Computed values

We ran HSE06 on Ba5SSe4 [Immm] (remark: doubtful: it includes the strain energy of another functional's geometry) and found that its formation energy per atom is -2.30 eV/atom.
We ran PET-OMat-S (machine-learned potential) on YAg₂Zn₂ [I4/mmm] (-2.4% (110) biaxial strain) and found that its total energy per atom referenced to zero strain is 9.401 meV atom⁻¹ and its average in-plane normal stress (+ tensile, − compressive) is -3.241 GPa.
We ran r2SCAN on ordered LiMgSb₀.₅As₀.₅ [P4mm] and found that its theoretical minimum direct band gap is 1.248 eV.
We ran PBEsol on HgGa₂S₂Se₂ [C2] (under 1 GPa) and found that its lowest zone-center optical phonon frequency (negative if imaginary) is 49.08 cm⁻¹.
We ran HSE06 on NbPd₃Zn₂ [P4/mmm] and found that its D(E) averaged from about 0.2 eV below to about 0.2 eV above EF is 0.309 states/eV per atom.
When AlInPSb [Cm] is calculated with OFR2, the volume per atom is 26.7 Å3/atom.
When Ni₅Cu [P4/mmm] is calculated with PBEsol (remark: without LO-TO splitting), the highest Γ-point phonon frequency is 302 cm⁻¹.
We ran LDA on Sr₃As₂ [P3̄m1] (remark: without LO-TO splitting) and found that its highest Γ-point phonon frequency is 165 cm⁻¹.
We ran PBEsol on CsCu₂BiCl₆ [R3̄] (-2% strain applied along the [0001] axis) (remark: without LO-TO splitting) and found that its highest Γ-point phonon frequency is 280 cm⁻¹.
When ZrTi₂TaN₄ [P2/m] is calculated with PBEsol (remark: without LO-TO splitting), the highest Γ-point phonon frequency is 582 cm⁻¹.
When ScBi₃Se₄Te₂ [Cm] is calculated with MACE-MPA-0+D3(BJ) (machine-learned potential), the lowest zone-center optical phonon frequency (negative if imaginary) is 38.81 cm⁻¹.
When TaRu3 [I4/mmm] is calculated with r2SCAN, the calculated density is 13.81 g/cm³, the average nearest-neighbor distance is 2.731 Å, the unit-cell edge length a is 3.862 Å, the unit-cell edge length c is 7.808 Å and the average of the 12 shortest interatomic distances from the Ta site is 2.741 Å.
When LiAg₂In₃O₆ [C2/m] is calculated with r2SCAN (remark: without LO-TO splitting), the highest Γ-point phonon frequency is 628 cm⁻¹.
We ran evGW@r2SCAN on Cs₄Sn₃PbSb₄ [P3m1] (-2.4% (101̄0) biaxial strain) (remark: doubtful: the step to a band edge, which was taken from another method's bands, may not hold here) and found that its theoretical E_gap is 0.32 eV.
We ran PBEsol on SrMgBiH [P4/nmm] and found that its formation energy per atom is -0.63 eV/atom.
When LuInV₂O₈ [I4̄m2] is calculated with MS-B86bl, the volume per atom is 12.9 Å3/atom.